Computed values

At the r²SCAN+SOC level, a neutral V_Cu center in CuIr3 in P4/mmm, no. 123 (32-atom supercell, Cu-rich conditions) shows a formation energy of 1.71 eV. At the r²SCAN+rVV10 level, a neutral V_Ir center in Al4IrNiRu2 in R-3m, no. 166 (32-site supercell, all Δμ = 0 relative to the elemental phases) (remark: doubtful: it includes the strain energy of another functional's geometry) shows a formation energy of 3.01 eV. At the DFT (PBEsol) level, a neutral V_Si center in Au6CaSi2 in P4/mmm, no. 123 (36-site supercell, all Δμ = 0 relative to the elemental phases) shows a formation energy of 1.46 eV. According to MACE-MPA-0 (machine-learned potential), a neutral V_Sb center in Sb4Sn3 in P-43m, no. 215 (28-atom supercell, Sb-rich conditions) has a formation energy of -0.26 eV. According to r²SCAN+D3(BJ)-ATM, a neutral C_i center in Cu3Sn in I4/mmm, no. 139 (32-atom supercell, Sn-rich conditions) has a formation energy of 3.25 eV. At the HSE06 hybrid DFT level, a neutral Si-on-C antisite (next to 3 Mo and 3 Ti) in Ti2MoC2Si in P63mc (48-atom cell, from the pure elements) (remark: doubtful: it includes the strain energy of another functional's geometry) shows a formation energy of 2.92 eV. According to HSE06 hybrid DFT, a neutral V_N center (next to 3 Ge and 1 Si) in Ge4N8SiZr in R3m, no. 160 (28-site supercell, all Δμ = 0 relative to the elemental phases) (remark: doubtful: it includes the strain energy of another functional's geometry) has a formation energy of 3.41 eV. At the SevenNet-l3i5+D3(BJ) (machine-learned potential) level, a neutral Ca_i center in CaGa4O8Sr in Imm2, no. 44 (28-site supercell, all Δμ = 0 relative to the elemental phases) shows a formation energy of -0.83 eV. At the SG4 level, a neutral Zr_i center in GaSiZr4 in I422, no. 97 (24-site supercell, all Δμ = 0 relative to the elemental phases) (remark: doubtful: it includes the strain energy of another functional's geometry) shows a formation energy of 4.41 eV. According to rev-vdW-DF2, a neutral V_Mg center (next to 4 Ca and 4 La) in Ca3LaMg4 in P4/mmm, no. 123 (32-site supercell, all Δμ = 0 relative to the elemental phases) (remark: doubtful: it includes the strain energy of another functional's geometry) has a formation energy of 1.19 eV. According to r²SCAN-L, a neutral Se vacancy (site 1 of 4) in Se in P212121 (32-atom cell, from the pure elements) (remark: doubtful: it includes the strain energy of another functional's geometry) has a formation energy of 0.06 eV. According to r²SCAN+rVV10, a neutral V_Ge center in GeSe4Sr3 in Pmn21, no. 31 (32-site supercell, all Δμ = 0 relative to the elemental phases) (remark: doubtful: the cell, or its vacuum, may be too small for this result) has a formation energy of 1.31 eV.